WMo₇N₈ (P3m1, #156), -3% biaxial strain in the (0001) plane | PBE | electronic density of states near the Fermi level (within about 0.4 eV): 0.452 states/eV per atom | energy relative to the unstrained structure: 38.03 meV atom⁻¹ | half-trace of the in-plane stress tensor (compression negative): -19.79 GPa
V₃AgZn₈ (P4/mmm, #123) | LDA | electronic density of states near the Fermi level (within about 0.4 eV): 0.636 states/eV per atom | spin polarization P close to the Fermi level: -2.33 % | maximum local spin moment: 1.372 Bohr magnetons
NbSiC₂ (P3m1, #156) | PBEsol | electronic density of states near the Fermi level (within about 0.4 eV): 0.257 states/eV per atom
Ba₂CaNb₃O₉ (Cmmm, #65) | r2SCAN | electronic density of states near the Fermi level (within about 0.4 eV): 0.240 states/eV per atom